Simulation summary

formula, system, theory, remark, result
unsupported (101) nanosheet comprising 3 cationic layers of t-Hf0.5Zr0.5O2 (P42/nmc), "planes indexed in a 3.6 × 3.6 × 5.2 Å lattice, alternating hafnium and zirconium planes, 2 F replacing oxygen at each of 4 site(s) per 45 Å² per face", r2SCAN+rVV10, not checked against measurements; it may have no barrier to the lower form; only metastable, mean Bader charge of the cations in cation layer 1 from the higher-vacuum-level face 2.73 e; mean Bader charge of the cations in cation layer 2 from the higher-vacuum-level face 2.69 e; mean Bader charge of the cations in cation layer 3 from the higher-vacuum-level face 2.73 e
vacuum-separated HfO2 (-101) slab containing 8 cation layers and constructed from the monoclinic structure (space group P21/c), H2O coverage of 5 per 35 Å² on each side, r2SCAN+rVV10, not checked against measurements, "avg. cation Bader charge, cation layer no. 1 from surface, avg. of both faces 2.65 e; avg. cation Bader charge, cation layer no. 2 from surface, avg. of both faces 2.65 e; avg. cation Bader charge, cation layer no. 3 from surface, avg. of both faces 2.65 e; avg. cation Bader charge, cation layer no. 4 from surface, avg. of both faces 2.65 e"
free-standing β-Ga2O3 (010) slab (C2/m phase) with 12 cation layers, "Miller indices referred to a 12.2 × 3.0 × 5.8 Å cell, clean surface", r2SCAN+rVV10, not checked against measurements, "avg. cation Bader charge, cation layer no. 1 from surface, avg. of both faces 1.89 e; avg. cation Bader charge, cation layer no. 2 from surface, avg. of both faces 1.92 e; avg. cation Bader charge, cation layer no. 3 from surface, avg. of both faces 1.95 e; avg. cation Bader charge, cation layer no. 4 from surface, avg. of both faces 1.95 e; avg. cation Bader charge, cation layer no. 5 from surface, avg. of both faces 1.95 e; avg. cation Bader charge, cation layer no. 6 from surface, avg. of both faces 1.95 e"